Simulation summary

- K4CaSnSe2Te2 in Pm, on the lattice of K4SnPbSe2Te2: r2SCAN meta-GGA (remark: without LO-TO splitting) highest optical phonon frequency at Γ 271 cm^-1
- ordered W0.5Mo0.5Ru in I4/mmm: vdW-DF-cx atomic volume 14.6 Å³ per atom
- NbTiMo4 in P3m1: DFT (PBEsol) frequency of the lowest Γ-point optical mode (negative values denote imaginary frequencies) 180.1 cm^-1, 300 K lattice-scattering resistivity in the basal plane 7.809 μΩ·cm, e-ph resistivity at 300 K (I ∥ c) 8.996 μΩ·cm, electron-phonon coupling strength λ 0.305, conduction-electron mean free path at 300 K 10.91 nm
- Heusler NbCo2Al in Fm-3m, +1.5% [001]/[110] shear strain: r2SCAN meta-GGA (remark: without LO-TO splitting) highest optical phonon frequency at Γ 331 cm^-1
- Cs2RbBr3F6 in C2/m: HSE06 hybrid DFT computed VBM–CBM gap 4.82 eV
- SrMg2Hf2O7 in I4/mmm: HSE06 hybrid DFT computed VBM–CBM gap 5.32 eV
- W3Ir in Pm-3n: SevenNet-0 (machine-learned potential) (remark: without LO-TO splitting) highest optical phonon frequency at Γ 237 cm^-1
- Sc2SeTe2 in R-3m: rVV10 C33 49.95 GPa, C44 14.17 GPa, Poisson's ratio (Hill) 0.243